optB88-vdW//rev-vdW-DF2 run on an adlayer of atomic Ni on Ni/Si-terminated NiSi(010) (axes b < a < c), 1.16 nm² cell (remark: not checked against measurements) finished: adlayer formation energy per adsorbate at 0.9/nm², with bulk Ni as the reference state = -0.39 eV
optB88-vdW on rev-vdW-DF2 geometries run on bare Nb(110), ordered monolayer of the phosphonic acid C18H39O3P (R-PO(OH)2 → RPO3H* + ½ H2, R = octadecyl), 3.72 molecules per nm², 2 per cell (remark: not checked against measurements; noisy by about 0.05 eV) finished: work function of the bare surface = 4.71 eV
harmonic transition-state theory on rev-vdW-DF2 run on WOCl₄* → WOCl₃* + Cl* on W-precovered, Si-terminated tetragonal WSi₂(112) (18.5 W/nm²), 1.24 nm² cell (remark: this method missed its lab check on clean surfaces' barriers; the layer is metastable; may be too fast, as any rise to the separated fragments isn't counted; further bonds break past the saddle) finished: log₁₀ of the surface reaction probability per collision from the gas phase at 300 °C = 0.0
PBEsol ΔSCF on r2SCAN+rVV10 geometries run on bare Cu2O(111), C atom (in C5HF6O2; bonded to 3 F and C; one of 2 alike) of reacted hexafluoroacetylacetone (enol) (split into C5HF6O2 (on Cu) and H (on O)), coverage 0.81 per nm² (remark: its lab check passed, but had no case like this; another termination may be more stable; the surface is metastable, as it has a lower form; includes a rearrangement of the slab; other products may be lower; less sure, as electrons probably drifted into a level that the hole pulls down) finished: C 1s BE (vs. E_vac of the adsorbate-free surface, one-point calibration to experiment) = 297.10 eV